{"formula": "rhombohedral Al4CdP4Te", "sg": "R3m", "case": "-2% uniaxial deformation along [11-20]", "xc": "GGA-PBEsol", "remark": "without LO-TO splitting", "highest phonon wavenumber at q = 0 (without LO–TO splitting) [cm-1]": 438}